DFT results

Task: estimate the HSE06 result for In11Ga12Ge2P23 (P3m1).
Answer: volume 23.0 Å³ per atom

Task: estimate the r2SCAN+rVV10 result for ordered Cs0.5Li0.5GaTeS (C2/m).
Answer: density 4.25 g/cm³, energy above competing phases 92 meV/atom and cohesive energy 3.40 eV/atom

Measurements on InN (P63mc) find a band gap of 0.7 eV (wurtzite, 298 K, approximate).
Task: estimate the HSE06 result for hexagonal InN.
Answer: calculated band gap 0.67 eV

Task: estimate the r²SCAN result for the ruthenium silicide Ru2Si3 (P-3m1).
Answer: net moment 0.00 μB per atom

Task: estimate the r2SCAN+rVV10 result for the cesium tantalum telluride CsTa7Te4 (Cmmm).
Answer: energy of formation -0.34 eV per atom

Q: What does r²SCAN give for the (001) surface of NiFe2O4 (I-42d)?
A: The surface energy is 1.45 J/m².

Q: What does r²SCAN give for the nickel zirconium telluride NiZrTe2 (Pmna)?
A: The energy of formation is -0.80 eV per atom.

Q: What does r2SCAN+rVV10 give for the lead zirconium iodide PbZrI6 (P-31c)?
A: The density is 5.26 g/cm³, the energy above competing phases is -5 meV/atom and the cohesive energy is 3.17 eV/atom.

Q: What does r²SCAN give for ordered MgSiAs1.5P0.5 (C2)?
A: The volume is 22.7 Å³ per atom.

Q: What does r2SCAN+rVV10 give for CsSc2Ge2 (I4/mmm)?
A: The density is 3.80 g/cm³, the cohesive energy is 3.82 eV/atom and the states at Fermi level is 0.89 per eV per atom.

Task: estimate the r2SCAN+rVV10, averaged at 300 K result for α-PbO2-type GeO2.
Answer: mean hole mass 2.25 mₑ

Q: What does r²SCAN give for Nb4Al4Si4C11 (P3m1)?
A: The density is 4.76 g/cm³, the energy above competing phases is 55 meV/atom, the cohesive energy is 6.54 eV/atom and the states at Fermi level is 0.12 per eV per atom.

Task: estimate the r²SCAN result for the molybdenum nitride Mo36N19 (Cm).
Answer: density 9.48 g/cm³, energy above competing phases 20 meV/atom, cohesive energy 5.70 eV/atom and states at Fermi level 0.44 per eV per atom

Task: estimate the r2SCAN+rVV10 result for Li2TlMgSbSe4 (P3m1).
Answer: density 5.03 g/cm³ and cohesive energy 3.27 eV/atom

Q: What does r²SCAN give for La2LuMgSi2O9F (P1)?
A: The energy of formation is -3.52 eV per atom.

Task: estimate the HSE06 result for SrCuBeGaSe4 (P3_1).
Answer: calculated band gap 2.70 eV